Crystal	Case	Functional	Remark	log10 γ (reaction probability per gas-phase collision with the surface, no blocking by the layer, 300 °C)
reaction Rh(EtCp)(CO)2* → Rh(cyclo[C(CHCH3)CHCHCHCH])(CO)2* + H* on Rh(111) precovered with 7.6 CO per nm²	1.57 nm² surface supercell	harmonic transition-state theory on RPBE//rev-vdW-DF2	any barrier to entering the layer is left out; may be too fast, as any rise to the separated fragments isn't counted	-19.9